{"compound": "isolated Al adatom on Rh(111) under 1.5% biaxial compressive strain", "method": "DFT (PBEsol)", "nearest-neighbor Rh distance at the lowest-energy site [Å]": 2.41, "had at the global-minimum site (zero at the clean surface's outermost atom) [Å]": 1.85, "q_Bader at the most stable adsorption site [e]": 1.23, "unsigned Hirshfeld spin moment of the adatom in its ground-state adsorption site [μ_B]": 0.00, "energy of the hcp hollow relative to the fcc hollow [eV]": -0.063}